DFT results

SnLu4GeTe2 (I-4, tetragonal)
functional: DFT-PBEsol
formation energy: -0.4 eV/atom

Rb2Hg3Sn2S8 (P-1)
functional: r2SCAN+D3(BJ)-ATM
formation energy: -0.7 eV/atom

Mo3Te2Se4 (Cm, monoclinic)
functional: rev-vdW-DF2
formation energy: -0.5 eV/atom

ScSb3Se4Te2 (Cm), sheet, 1 layer
functional: rev-vdW-DF2
formation energy: -0.5 eV/atom